First-principles data

At the DFT-PBE level, Al3As2Sb (P3m1) shows an elastic stiffness coefficient c13 of 27.99 GPa, an elastic stiffness coefficient c33 of 128.1 GPa, an elastic stiffness coefficient c44 of 27.93 GPa, a ν (Hill average) of 0.259 and an empirically predicted hardness HV of 5.160 GPa.
At the DFT-PBE level, scandium aluminate (ScAlO3) (R3c) shows an elastic stiffness coefficient c13 of 92.70 GPa, an elastic stiffness coefficient c33 of 248.9 GPa, an elastic stiffness coefficient c44 of 97.51 GPa, a ν (Hill average) of 0.269, an aggregate compressional wave velocity VP of 8.881 km/s and a transverse sound velocity vt of the polycrystalline aggregate of 4.993 km/s. Measurements on ScAlO3 (perovskite, Pnma) find a longitudinal speed of sound of 10.08 km/s (isotropic aggregate value) and a transverse speed of sound of 5.72 km/s (isotropic aggregate).
According to DFT-PBEsol, TaNbC2 (P4/mmm) has an elastic stiffness coefficient c13 of 106.7 GPa, an elastic stiffness coefficient c33 of 810.5 GPa and an elastic stiffness coefficient c44 of 192.6 GPa.
According to DFT-PBEsol, TiSiC2 (P6_3mc) has an elastic stiffness coefficient c13 of 128.9 GPa, an elastic stiffness coefficient c33 of 246.0 GPa and an elastic stiffness coefficient c44 of 53.94 GPa.
At the DFT-r2SCAN level, Li2NbBiO6 (R-3) shows an elastic stiffness coefficient c13 of 98.74 GPa, an elastic stiffness coefficient c33 of 227.8 GPa, an elastic stiffness coefficient c44 of 98.92 GPa, a ν (Hill average) of 0.242, an aggregate compressional wave velocity VP of 6.373 km/s and a transverse sound velocity vt of the polycrystalline aggregate of 3.716 km/s.
At the PBE+D3(BJ) level, Zr2N2ClBr (R3m) shows an elastic stiffness coefficient c13 of 16.47 GPa, an elastic stiffness coefficient c33 of 45.90 GPa, an elastic stiffness coefficient c44 of 9.79 GPa and a ν (Hill average) of 0.298.
At the DFT (LDA) level, ordered InP0.8As0.2 (R3m) shows an elastic stiffness coefficient c13 of 39.47 GPa, an elastic stiffness coefficient c33 of 127.2 GPa and an elastic stiffness coefficient c44 of 28.29 GPa.
According to DFT-PBEsol, Al3PAs2 (I-4m2) has an elastic stiffness coefficient c13 of 58.30 GPa, an elastic stiffness coefficient c33 of 113.7 GPa, an elastic stiffness coefficient c44 of 53.35 GPa, a ν (Hill average) of 0.273, an empirically predicted hardness HV of 6.228 GPa and an aggregate compressional wave velocity VP of 6.348 km/s.
According to DFT (LDA), Y2ScInN4 (R-3m) has an elastic stiffness coefficient c13 of 105.0 GPa, an elastic stiffness coefficient c33 of 357.0 GPa, an elastic stiffness coefficient c44 of 100.5 GPa, a ν (Hill average) of 0.253, an aggregate compressional wave velocity VP of 7.348 km/s and a transverse sound velocity vt of the polycrystalline aggregate of 4.225 km/s.
According to DFT-PBE, CdZn3S2Se2 (P3m1) has an elastic stiffness coefficient c13 of 35.39 GPa, an elastic stiffness coefficient c33 of 111.8 GPa and an elastic stiffness coefficient c44 of 20.74 GPa.
At the BLYP level, ordered Sc0.8In0.2N (R-3m) shows an elastic stiffness coefficient c13 of 78.16 GPa, an elastic stiffness coefficient c33 of 371.4 GPa, an elastic stiffness coefficient c44 of 101.2 GPa and a ν (Hill average) of 0.224.
At the DFT-PBE level, Al4PAs2Sb (R3m) shows an elastic stiffness coefficient c13 of 32.30 GPa, an elastic stiffness coefficient c33 of 131.8 GPa, an elastic stiffness coefficient c44 of 32.85 GPa, a ν (Hill average) of 0.255, an empirically predicted hardness HV of 5.677 GPa and an aggregate compressional wave velocity VP of 5.722 km/s.
At the DFT-PBE level, Cs4TlIn3I8 (P-3m1) shows an elastic stiffness coefficient c13 of 9.63 GPa, an elastic stiffness coefficient c33 of 19.59 GPa, an elastic stiffness coefficient c44 of 7.86 GPa, a maximum phonon frequency at Γ (simulation cell) of 74.54 cm⁻¹, a ν (Hill average) of 0.340 and an aggregate compressional wave velocity VP of 2.057 km/s.
According to DFT-PBE, MgZn2S2Se (I-4m2) has an elastic stiffness coefficient c13 of 50.36 GPa, an elastic stiffness coefficient c33 of 82.16 GPa and an elastic stiffness coefficient c44 of 34.65 GPa.
At the DFT-PBE level, YSc2InN4 (I-4m2) shows an elastic stiffness coefficient c13 of 109.5 GPa, an elastic stiffness coefficient c33 of 312.2 GPa and an elastic stiffness coefficient c44 of 131.1 GPa.
At the DFT-PBE level, CoAl2 (I4/mmm) shows an elastic stiffness coefficient c13 of 110.5 GPa, an elastic stiffness coefficient c33 of 202.2 GPa, an elastic stiffness coefficient c44 of 138.9 GPa and a ν (Hill average) of 0.307.
At the DFT-PBE level, CdInAlO4 (R3m) shows an elastic stiffness coefficient c13 of 118.0 GPa, an elastic stiffness coefficient c33 of 270.6 GPa, an elastic stiffness coefficient c44 of 25.75 GPa, a ν (Hill average) of 0.380, an aggregate compressional wave velocity VP of 5.827 km/s and a transverse sound velocity vt of the polycrystalline aggregate of 2.560 km/s.
At the DFT-PBEsol level, Sc2BiO4Cl (P4/mmm) shows an elastic stiffness coefficient c13 of 64.97 GPa, an elastic stiffness coefficient c33 of 173.2 GPa and an elastic stiffness coefficient c44 of 6.58 GPa.
According to DFT-PBE, Ga2Al3P4As (R3m) has an elastic stiffness coefficient c13 of 37.08 GPa, an elastic stiffness coefficient c33 of 156.6 GPa and an elastic stiffness coefficient c44 of 41.40 GPa.
At the DFT-PBE level, CdZn4S4Se (R3m) shows an elastic stiffness coefficient c13 of 37.18 GPa, an elastic stiffness coefficient c33 of 123.2 GPa and an elastic stiffness coefficient c44 of 21.94 GPa.
According to DFT-PBEsol, Ti2Pt2GeSi (R3m) has an elastic stiffness coefficient c13 of 113.6 GPa, an elastic stiffness coefficient c33 of 295.2 GPa and an elastic stiffness coefficient c44 of 61.31 GPa.
According to PBE+D3(BJ), ordered W0.25Mo0.75S2 (P-6m2) has an elastic stiffness coefficient c13 of 10.85 GPa, an elastic stiffness coefficient c33 of 65.62 GPa and an elastic stiffness coefficient c44 of 21.22 GPa.
At the DFT-PBE level, TiV2MoO10 (P4mm) shows an elastic stiffness coefficient c13 of 29.69 GPa, an elastic stiffness coefficient c33 of 22.39 GPa, an elastic stiffness coefficient c44 of 19.95 GPa and a ν (Hill average) of 0.244.
At the DFT-PBEsol level, Ga2AlPAs2 (P3m1) shows an elastic stiffness coefficient c13 of 36.71 GPa, an elastic stiffness coefficient c33 of 152.2 GPa and an elastic stiffness coefficient c44 of 39.16 GPa.
According to DFT-PBEsol, LaY (P-6m2) has an elastic stiffness coefficient c13 of 23.94 GPa, an elastic stiffness coefficient c33 of 60.37 GPa and an elastic stiffness coefficient c44 of 16.16 GPa.
According to DFT-PBE, SnSi5C6 (P3m1) has an elastic stiffness coefficient c13 of 57.17 GPa, an elastic stiffness coefficient c33 of 479.0 GPa and an elastic stiffness coefficient c44 of 132.1 GPa.
According to DFT-PBE, Mg4CdS5 (R3m) has an elastic stiffness coefficient c13 of 36.14 GPa, an elastic stiffness coefficient c33 of 93.83 GPa, an elastic stiffness coefficient c44 of 16.71 GPa, a ν (Hill average) of 0.344, an aggregate compressional wave velocity VP of 5.584 km/s and a transverse sound velocity vt of the polycrystalline aggregate of 2.724 km/s.
According to DFT (LDA), YBiI6 (R3) has an elastic stiffness coefficient c13 of 6.50 GPa, an elastic stiffness coefficient c33 of 22.05 GPa, an elastic stiffness coefficient c44 of 7.04 GPa and a ν (Hill average) of 0.253.
At the DFT-PBEsol level, Ti2AgCu (P4mm) shows an elastic stiffness coefficient c13 of 118.2 GPa, an elastic stiffness coefficient c33 of 183.6 GPa and an elastic stiffness coefficient c44 of 92.42 GPa.
According to DFT-PBEsol, LiNbO3-type magnesium metasilicate has an elastic stiffness coefficient c13 of 117.2 GPa, an elastic stiffness coefficient c33 of 382.7 GPa, an elastic stiffness coefficient c44 of 141.7 GPa, a ν (Hill average) of 0.236, an aggregate compressional wave velocity VP of 10.45 km/s and a transverse sound velocity vt of the polycrystalline aggregate of 6.142 km/s. In experiments on MgSiO3 (orthorhombic), the Poisson's ratio is 0.216 (single crystal, 298 K, Hill average from single-crystal elastic constants, Brillouin scattering) and the transverse speed of sound is 4.864 km/s (single crystal, 298 K, Hill average from single-crystal elastic constants, Brillouin scattering). In experiments on MgSiO3 (perovskite, Pnma), the longitudinal speed of sound is 10.93 km/s (isotropic aggregate value).
According to DFT-PBEsol, Ta2BP (R-3m) has an elastic stiffness coefficient c13 of 163.9 GPa, an elastic stiffness coefficient c33 of 345.5 GPa, an elastic stiffness coefficient c44 of 170.9 GPa, a ν (Hill average) of 0.251, an aggregate compressional wave velocity VP of 5.736 km/s and a transverse sound velocity vt of the polycrystalline aggregate of 3.307 km/s.
According to DFT-PBEsol, Ag4TiS4 (I-42m) has an elastic stiffness coefficient c13 of 45.64 GPa, an elastic stiffness coefficient c33 of 56.46 GPa, an elastic stiffness coefficient c44 of 6.21 GPa, a ν (Hill average) of 0.390, an aggregate compressional wave velocity VP of 3.755 km/s and a transverse sound velocity vt of the polycrystalline aggregate of 1.598 km/s.